Calculated properties

PBEsol, Reuss's bound at 300 K run on Y2Cu (space group Pnma) finished: bulk modulus in the Reuss approximation at room temperature calculated with the PBEsol functional = 56.6 GPa
PBEsol, Reuss's bound at 300 K run on hexagonal Zr₅Bi₃As (space group P6₃/mcm, No. 193) finished: bulk modulus in the Reuss approximation at room temperature calculated with the PBEsol functional = 100.4 GPa
PBEsol, Reuss's bound at 300 K run on rhombohedral Y₅S₄ (space group R-3m, No. 166) finished: bulk modulus in the Reuss approximation at room temperature calculated with the PBEsol functional = 82 GPa
PBEsol, Reuss's bound at 300 K run on cubic SmTl (space group Pm-3m, No. 221) finished: bulk modulus in the Reuss approximation at room temperature calculated with the PBEsol functional = 58 GPa